DFT results

chlorinated (-111) facet of m-HfO2 carrying 9.2 Cl per square nanometre, reaction Hf* + 4 Cl* + 2 CO(g) → Hf vacancy + HfCl4(CO)2(g) at a top Hf atom (originally bonded to 4 O and 3 Cl), 1.31 nm² cell / RPBE//r2SCAN+rVV10 (remark: not checked against measurements; includes the strain of a crowded layer; may include a rearrangement of the surface) / net reaction energy per atom removed: -2.47 eV
reaction 1/2 [Cu(Me-amd)]2(g) + [AlI3]2(g) + 5/2 H2(g) → CuAl2(s) + CH3CHNCH3(g) + HCN(g) + 6 HI(g), Me-amd: N,N'-dimethylacetamidinate / r2SCAN+rVV10//rev-vdW-DF2 (remark: this method missed its lab check, putting depositions too far uphill) / electronic energy change of the reaction, ΔE: 7.81 eV / Gibbs free energy change at 200 °C for gaseous reactants and products each at 1 bar: 4.39 eV / Gibbs free energy change at 300 °C for gaseous reactants and products each at 1 bar: 3.77 eV / Gibbs free energy change at 400 °C for gaseous reactants and products each at 1 bar: 3.17 eV
β-silicon nitride, Ir-for-Si substitution, net spin 0 μB at charge +1 and 1 μB at charge 0 / HSE / generalised configuration coordinate offset ΔQ between the +1 and 0 charge states: 1.78 amu^½ Å / maximum atomic displacement between charge states +1 and 0: 0.13 Å
amorphous In2O3, O atom (bonded to 4 In; 3.47 Å from the defect) at an O vacancy holding two H (charge +2; as one H on metal and a hydroxyl; the missing O was bonded to 4 In; nearest metals In at 2.0 Å, In at 2.3 Å, In at 2.4 Å, In at 3.0 Å and In at 3.7 Å) / r²SCAN (remark: not checked against measurements; a learned potential made the glass; without the cell's charged background, about 0.2 eV higher per unit of positive charge; with the core hole its sign may differ) / O 1s binding energy shift in the initial-state approximation, relative to the O mean in the pristine film: 0.38 eV / initial-state O 1s core-level shift (CLS) from the same atom's binding energy in the pristine structure: 0.37 eV
one H2O molecule on free-standing graphene with a divacancy whose 4 rim atoms are replaced by O / RPBE-D3(0) on r2SCAN+rVV10 geometries (remark: r2SCAN+rVV10 missed its lab check on the few such cases measured) / E(physisorbed system) − E(clean surface) − E(free adsorbate): -0.221 eV
SiO(H2SiO4)(OH)2²⁻ ion in water solution, tetrahedral, singlet, ligand bound by 1 O, protonated at O ×2; ligand, in any protonation state: silicate / ωB97M-V/SMD//B3LYP-D4 with no outer waters / highest occupied orbital eigenvalue εH: -9.464 eV / LUMO level (possibly a diffuse orbital): 0.753 eV / continuum solvation energy: -902.9 kJ mol⁻¹ / μ (center-of-mass origin): 9.31 D
Co substituting for Si at the asymmetric 61.9° grain boundary (1 -5 5)/(-7 -1 1) (Σ17) in fluorite CoSi2, lowest arrangement found, 1.98 antisite atoms per nm² / r2SCAN + Landauer transport (remark: this method missed its lab check on pure metals' clean boundaries; includes any change in the boundary's own structure; may depend on the cell's size; without spin, though a magnetic state lies lower; may not be converged) / segregation-induced change in GB specific resistance: 0.020 fΩ m²
a-Si4O5N2, reaction Si-O + NH3 → Si-NH2 + H-O of one molecule with one Si-O bond, at one 1.67 Å bond picked for a low transition state and for a low product, with the attacked Si bonded to 3 O and 1 N, and the leaving O to 2 Si at an angle of 91° to the bond / PBE0-D3(BJ) on r2SCAN+rVV10 geometries (remark: a learned potential made the glass; the highest of 2 saddles) / computed HOMO–LUMO gap of the transition-state cell at Γ: 6.15 eV
oxygen vacancy in amorphous indium–gallium–zinc oxide (In:Ga:Zn atomic ratio 2:1:3), 162-atom sample no. 7 / r²SCAN (remark: a learned potential made the glass; not checked against measurements; the RPA puts such levels lower in energy) / Ec − E(+2/0), lowest-energy site for each charge state: -0.48 eV
amorphous InGaZnO4 (cooled at 3 K/ps), metal with a share of the trapped electrons at interstitial H (charge -1; with two electrons trapped on metals) / HSE06 on r2SCAN geometries (remark: such values missed their lab check; a learned potential made the glass; some sites may ionize in a larger cell; most sites include a lasting rearrangement of the glass; most sites are probably less stable than at charge +1) / absolute ⁶⁷Zn C_Q (mean of 5 sites where that metal is Zn): 25.4 MHz / smallest magnitude of C_Q = e²qQ/h for ⁶⁷Zn among 5 sites where the species is Zn: 8.5 MHz / maximum magnitude of the ⁶⁷Zn quadrupolar coupling constant C_Q over 5 sites where that atom is Zn: 48.2 MHz / 1σ width of the distribution of zinc-67 quadrupolar coupling (C_Q) magnitudes over 5 Zn sites: 14.5 MHz / mean absolute ⁷¹Ga quadrupolar coupling constant C_Q over 10 sites where that atom is Ga: 20.9 MHz / smallest magnitude of the ⁷¹Ga quadrupole coupling constant C_Q over 10 sites where the metal is Ga: 7.9 MHz
O-deficient site (V_O) with 2 H added, close to the a-Al2O3/a-InGaZn4O7 interface, 1.0 Å into the amorphous InGaZn4O7 from interface 1 / HSE (remark: one site in one model; a lower structure may be missing; not checked against measurements) / −ΔE for the capture of 2 free H atoms, with q = +2 before and after capture: 5.19 eV / energy required to remove 2 H as free atoms, with EF at the CBM of amorphous InGaZn4O7: 5.19 eV
isolated ZnO(10-10) slab of 6 cation planes built from the P6_3mc wurtzite phase, 2×1 cell, with 2 × (O replaced by 2 F) on each face per 34 Å² cell / r2SCAN+rVV10 (remark: not checked against measurements) / interlayer spacing between cation layers 1 and 2 (numbered from the surface, averaged over both faces): 3.063 Å / interlayer spacing between cation layers 2 and 3 (numbered from the surface, averaged over both faces): 2.790 Å / interlayer spacing between cation layers 3 and 4 (numbered from the surface, averaged over both faces): 2.799 Å
polar orthorhombic (Pca21) Hf0.5Zr0.5O2, clamped to the polar phase's (111) plane at -2% biaxial strain, in its own lowest orientation, one quasi-random Hf16Zr16O64 cell / GGA-PBEsol (remark: not checked against measurements) / smallest pseudocubic lattice constant: 5.007 Å / bpc (apc ≤ bpc ≤ cpc): 5.019 Å / longest edge of the pseudocubic cell: 5.194 Å
interstitial H near the a-ZrO2/a-Al2O3 interface, 1.7 Å into the amorphous Al2O3 from interface 1, bonded to 1 O at charge +1, bonded to 1 Al at charge -1 / HISS (remark: one site in one model; shallow levels aren't counted) / equilibrium trap charge state with EF at Ev of a-ZrO2: 1 e / defect charge state with the Fermi level at the conduction band edge of amorphous ZrO2: -1 e
Co2ScSi2 [I4/mmm] / r²SCAN (remark: not checked against measurements) / open-sheet share of the Fermi surface area: 65 % / closed hole pocket share of the Fermi surface area: 35 %
gas-phase reaction Ge2H6 → GeH2(GeH3) + H / a collision-limit estimate on PBE0-D3(BJ) (remark: not checked against measurements) / common logarithm of an upper bound on the high-pressure-limit rate constant in s⁻¹ at 200 °C: -19.0 / common logarithm of an upper bound on the high-pressure-limit rate constant in s⁻¹ at 300 °C: -12.6 / common logarithm of an upper bound on the high-pressure-limit rate constant in s⁻¹ at 400 °C: -8.1